DFT results

formula, space group, functional, surface energy per unit area [J/m^2]
monoclinic ZrSeS(101) surface, "P2/m, monoclinic", r2SCAN+rVV10, 0.26